Computed values

When a C atom (in C6H15NSi; bonded to H, N and 2 C; one of 2 alike) of reacted SiH3(NiPr2) (split into C6H15NSi (on Al and Ru) and 2 × H (on Ru)) on clean RuAl(110) (1.00 nm⁻² coverage) is calculated with r²SCAN ΔSCF on r²SCAN+rVV10 geometries (remark: not checked against measurements; other products may be lower), the core-level C 1s binding-energy shift (relative to C bonded to H, N and 2 C in gaseous SiH3(NiPr2), after adding the adsorbate-free surface's work function) is -1.06 eV, the initial-state part of the C 1s shift (relative to C bonded to H, N and 2 C in gaseous SiH3(NiPr2), after adding the adsorbate-free surface's work function) is 1.00 eV and the final-state (screening) part of the C 1s shift (relative to C bonded to H, N and 2 C in gaseous SiH3(NiPr2), after adding the adsorbate-free surface's work function) is -2.06 eV.
When a C atom (in C4H11O2Si; bonded to 3 H and O) of the adsorbed product of the step O-Si(nPr)(OMe)2* + H2O → O-Si(nPr)(OH)(OMe)* + MeOH (earlier: Si(nPr)(OMe)3 binds at O-H and loses OMe as MeOH) on amorphous SiO2 with 4.1 OH per nm² (coverage 0.69 per nm²) is calculated with HSE06 ΔSCF on r²SCAN+rVV10 geometries (remark: not checked against measurements; one small patch, and a learned potential made the glass; the surface is metastable, as it has a lower form; the product may have lower forms), the core-level C 1s binding-energy shift (relative to C bonded to 3 H and O in gaseous Si(nPr)(OMe)3) is -0.22 eV.
We ran HSE06 ΔSCF on r²SCAN+rVV10 geometries on a C atom (in C2H5Zn; bonded to 2 H, C and Zn) of the adsorbed product of the step O-H* + ZnEt2 → O-ZnEt* + C2H6 on surface-hydroxylated anatase TiO2(001) (4.7 OH_t/nm²) (0.78 nm⁻² coverage) (remark: not checked against measurements; the real surface's full reconstruction is left out; the product may have lower forms) and found that its core-level C 1s binding-energy shift (relative to C bonded to 2 H, C and Zn in gaseous ZnEt2) is -0.59 eV.
When a C atom (in C5H3F6O2; bonded to H and 2 C) of reacted hexafluoroacetylacetone (enol) (turned into C5H3F6O2 (with H from the slab, on Si)) on H-terminated Si(100)-(2×1) (one H per dimer atom) (0.85 nm⁻² coverage) is calculated with PBEsol ΔSCF on r²SCAN+rVV10 geometries (remark: not checked against measurements; other products may be lower), the ΔE_B(C 1s) relative to C bound to H and 2 C in gaseous H(hfac) is -2.34 eV.
When a C atom (bonded to 3 H and O; one of 4 alike) of intact adsorbed Hf(OMe)4 on bare Cu(111) slab (1.14 nm⁻² coverage) is calculated with RPBE ΔSCF on r²SCAN+rVV10 geometries (remark: not checked against measurements), the core-level C 1s binding-energy shift (relative to C bonded to 3 H and O in gaseous Hf(OMe)4, after adding the adsorbate-free surface's work function) is -0.97 eV.
We ran PBEsol ΔSCF on r²SCAN+rVV10 geometries on a C atom (in C2H6N; bonded to 3 H and N; one of 2 alike) of reacted SiMe2(NMe2)2 (split into C4H12NSi (on Al and O) and C2H6N (on Al)) on pristine (0001) facet of α-phase Al2O3 (0.73 nm⁻² coverage) (remark: not checked against measurements; other products may be lower) and found that its C 1s binding energy shift relative to C bonded to 3 H and one N in gas-phase SiMe2(NMe2)2 is -1.10 eV.
We ran PBEsol ΔSCF on r²SCAN+rVV10 geometries on a C atom (bonded to 2 H, N and C; one of 2 alike) of intact adsorbed SiH3(NEt2) on bare NiAl(110) (coverage 1.08 per nm²) (remark: not checked against measurements; the hole is probably overscreened in this small cell) and found that its core-level C 1s binding-energy shift (relative to C bonded to 2 H, N and C in gaseous SiH3(NEt2), after adding the adsorbate-free surface's work function) is -0.74 eV.
We ran PBEsol ΔSCF on r²SCAN+rVV10 geometries on a C atom (in C3H7O; bonded to H, O and 2 C) of reacted iPrOH (split into C3H7O (on Al) and H (on N)) on clean AlN(10-10) (1.08 nm⁻² coverage) (remark: not checked against measurements; other products may be lower) and found that its core-level C 1s binding-energy shift (relative to C bonded to H, O and 2 C in gaseous iPrOH) is -1.37 eV.
When a C atom (bonded to 2 H, N and C; one of 3 alike) of intact adsorbed NEt3 on bare Mo(110) slab (0.89 nm⁻² coverage) is calculated with r²SCAN ΔSCF on r²SCAN+rVV10 geometries (remark: not checked against measurements), the core-level C 1s binding-energy shift (relative to C bonded to 2 H, N and C in gaseous NEt3, after adding the adsorbate-free surface's work function) is -0.58 eV, the initial-state part of the C 1s shift (relative to C bonded to 2 H, N and C in gaseous NEt3, after adding the adsorbate-free surface's work function) is 2.00 eV and the final-state (screening) part of the C 1s shift (relative to C bonded to 2 H, N and C in gaseous NEt3, after adding the adsorbate-free surface's work function) is -2.58 eV.
We ran PBEsol ΔSCF on r²SCAN+rVV10 geometries on a C atom (in CH3Cl2Si; bonded to 3 H and Si) of reacted SiMeCl3 (split into CH3Cl2Si (on Ir and O) and Cl (on Ir)) on 0.25 ML O(fcc)/Ir(111)-(2×2) (0.98 nm⁻² coverage) (remark: not checked against measurements; other products may be lower) and found that its core-level C 1s binding-energy shift (relative to C bonded to 3 H and Si in gaseous SiMeCl3, after adding the adsorbate-free surface's work function) is -1.39 eV.
We ran HSE06 ΔSCF on r²SCAN geometries on the B_i defect in C (Fd-3m, no. 227) (charge +1, atom: C with 4 C at 1.40 to 1.58 Å, 2.2 Å from the defect) (remark: such values missed their lab check) and found that its C 1s binding energy shift with respect to the pristine bulk is 1.35 eV.
When a C atom (bonded to H and 2 C, and to Ru of the surface) of intact adsorbed (benzene)(1,3-cyclohexadiene)ruthenium on bare Ru(0001) (coverage 0.99 per nm²) is calculated with PBEsol ΔSCF on r²SCAN+rVV10 geometries (remark: not checked against measurements; partly dissociated, with a bond stretched by over 18%; at best metastable, as a reacted form is lower), the core-level C 1s binding-energy shift (relative to C bonded to H, 2 C and Ru in gaseous Ru(C6H6)(chd), 1.42, 1.42 and 2.21 Å from its heavy neighbours, after adding the adsorbate-free surface's work function) is -1.47 eV.
When a nearest-neighbor N_S–C_S pair in 2H-MoS2 (P63/mmc, no. 194) (2H polytype, at the measured lattice, charge -1, atom: C with 1 N at 1.58 Å and 3 Mo at 2.02 Å, part of the defect) is calculated with PBEsol ΔSCF on r²SCAN geometries (remark: such values missed their lab check), the C 1s BE shift referenced to the carbon-on-sulfur defect with charge -2 is 1.70 eV.
When a C atom (bonded to 2 O and C) of intact adsorbed EtCOOH on hydroxyl-covered monoclinic HfO2(-111) with OH densities of 2.3 nm⁻² (terminal) and 2.3 nm⁻² (bridging) (0.76 nm⁻² coverage) is calculated with r²SCAN ΔSCF on r²SCAN+rVV10 geometries (remark: not checked against measurements; at best metastable, as a reacted form is lower; less sure, as electrons probably drifted into a level that the hole pulls down), the core-level C 1s binding-energy shift (relative to C bonded to 2 O and C in gaseous EtCOOH) is -0.80 eV and the final-state (screening) part of the C 1s shift (relative to C bonded to 2 O and C in gaseous EtCOOH) is -1.69 eV.
When a C atom (bonded to H and 2 C; one of 3 alike) of intact adsorbed pyridine on bare monoclinic ZrO2(-111) (coverage 0.75 per nm²) is calculated with HSE06 ΔSCF on r²SCAN+rVV10 geometries (remark: not checked against measurements), the core-level C 1s binding-energy shift (relative to C bonded to H and 2 C in gaseous pyridine, 1.39 and 1.39 Å from its heavy neighbours) is 0.15 eV.
We ran PBEsol ΔSCF on r²SCAN+rVV10 geometries on a C atom (bonded to 2 C, and to 3 W of the surface; one of 2 alike) of intact adsorbed 3-hexyne on bare W(110) (coverage 0.88 per nm²) (remark: not checked against measurements) and found that its core-level C 1s binding-energy shift (relative to C bonded to 2 C in gaseous hexyne, after adding the adsorbate-free surface's work function) is -0.74 eV.
We ran RPBE ΔSCF on r²SCAN+rVV10 geometries on a C atom (in C2H5; bonded to 3 H and C) of reacted GaEt3 (split into C4H10Ga (on Co) and C2H5 (on Co)) on bare Co(0001) slab (1.19 nm⁻² coverage) (remark: not checked against measurements; other products may be lower) and found that its C 1s BE shift referenced to C with 3 H and one C as bonded neighbours in triethylgallium vapour, after addition of the adsorbate-free substrate's work function is -1.05 eV.
When a C atom (in CH3; bonded to 3 H, and to 3 Rh of the surface) of reacted AlMe2(OiPr) (split into C4H10AlO (on Rh) and CH3 (on Rh)) on bare Rh(111) slab (1.01 nm⁻² coverage) is calculated with PBEsol ΔSCF on r²SCAN+rVV10 geometries (remark: not checked against measurements; other products may be lower), the C 1s core-level shift vs. C bonded to 3 H and Al in gaseous AlMe2(OiPr) (adsorbate-free surface work function added) is -0.22 eV.
We ran r²SCAN ΔSCF on r²SCAN+rVV10 geometries on a C atom (in C4CoO4; bonded to O and Co, and to Co and Si of the surface) of reacted Co2(CO)8 (split into 2 × C4CoO4 (on Co and Si)) on (111)-oriented CoSi2 with a bare surface ending in the atomic planes Si, Co, Si (0.91 nm⁻² coverage) (remark: not checked against measurements; other products may be lower) and found that its C 1s BE shift (adsorbate-free surface WF added, ref. C bound to O and Co in Co2(CO)8 gas) is -2.73 eV, its initial-state part of the C 1s shift (relative to C bonded to O and Co in gaseous Co2(CO)8, after adding the adsorbate-free surface's work function) is 0.34 eV and its final-state (screening) part of the C 1s shift (relative to C bonded to O and Co in gaseous Co2(CO)8, after adding the adsorbate-free surface's work function) is -3.07 eV.
When a C atom (bonded to 1 O at 1.40 Å and 3 C at 1.63 to 1.67 Å; bonded to the added O; 0.9 Å into the 4H-SiC from the interface at the Si face (0001) of 4H-SiC) at a C dangling bond (backed by three C, a C on a Si site of the top layer) with added OH (charge 0; 0.2 Å into the amorphous SiO2 from the interface at the Si face (0001) of 4H-SiC) in a stack of polar-face SiO2/4H-SiC interface model 4 is calculated with PBEsol ΔSCF on HSE06 geometries (remark: atoms' shifts narrowly missed their lab check; one small model of the interface), the XPS binding-energy shift of C 1s from the same atom's defect-free value is 1.45 eV, the C 1s core-level shift in the initial-state approximation, with respect to the same atom in the absence of the defect is 1.49 eV and the contribution of final-state screening to the carbon 1s XPS shift compared with the same atom without the defect is -0.04 eV.
We ran r²SCAN ΔSCF on C on O's site next to Cl on O's site in beta-Ga2O3 (C2/m) (charge -1, on the O site with 4 Ga at 1.87 to 2.07 Å and the O site with 3 Ga at 1.84 to 1.94 Å, atom: C with 4 Ga at 1.88 to 1.95 Å, part of the defect) (remark: such values missed their lab check; less sure, as charge may have moved towards the hole) and found that its C 1s core-level binding energy shift relative to interstitial C in charge state +4 is -11.36 eV and its final-state contribution to the C 1s core-level shift relative to interstitial C in charge state +4 is -1.25 eV.
We ran PBEsol ΔSCF on r²SCAN+rVV10 geometries on a C atom (bonded to H, 2 C and Ru; one of 5 alike) of intact adsorbed (benzene)(1,3-cyclohexadiene)ruthenium on clean TiN(100) (0.86 nm⁻² coverage) (remark: not checked against measurements; partly dissociated, with a bond stretched by over 18%) and found that its core-level C 1s binding-energy shift (relative to C bonded to H, 2 C and Ru in gaseous Ru(C6H6)(chd), 1.43, 1.52 and 2.16 Å from its heavy neighbours, after adding the adsorbate-free surface's work function) is -1.87 eV.
When a C atom (bonded to H and 2 C, and to N of the surface; C-C 1.46 to 1.57 Å, C-surface N 1.54 Å) of intact adsorbed aniline on bare β-Si3N4(0001) (coverage 0.67 per nm²) is calculated with HSE06 ΔSCF on r²SCAN+rVV10 geometries (remark: not checked against measurements; the surface is metastable, as it has a lower form), the core-level C 1s binding-energy shift (relative to C bonded to H and 2 C in gaseous aniline, 1.39 and 1.40 Å from its heavy neighbours) is 2.25 eV.